Calculated properties

Calculations on a-Sn-Zn-O (Sn:Zn = 1:1) containing an H_i defect (charge +1, hydroxyl O bonded to Zn at 2.01 and 2.01 Å and Sn at 2.17 Å, next O at 1.66 Å from H) with DFT-r2SCAN (remark: a learned potential made the glass; this method's wavenumbers just missed their lab check) yield a harmonic O-H stretch wavenumber of 3108 cm-1, a O-H bond length of 0.997 Å and a Bader charge of H of 0.65 e.
Calculations on interstitial H in amorphous In-Ga-Mg oxide (In:Ga:Mg = 1:1:1) (charge +1, as a hydroxyl whose O is bonded to Mg at 2.15 Å, In at 2.18 Å, In at 2.20 Å, with the next O 1.57 Å from H) with DFT-r2SCAN (remark: a learned potential made the glass; this method's wavenumbers just missed their lab check) yield a harmonic O-H stretch wavenumber of 2581 cm-1, a O-H bond length of 1.026 Å and a Bader charge of H of 0.62 e.
Calculations on hydrogen interstitial defect in amorphous In-Ga-Zn oxide of metal composition In:Ga:Zn = 2:3:1 (q = +1, hydroxyl site: O coordinated by Zn (2.02 Å), In (2.19 Å), In (2.25 Å), next O 1.59 Å away from H) with DFT-r2SCAN (remark: a learned potential made the glass; this method's wavenumbers just missed their lab check) yield a harmonic O-H stretch wavenumber of 2703 cm-1, a O-H bond length of 1.017 Å and a Bader charge of H of 0.64 e.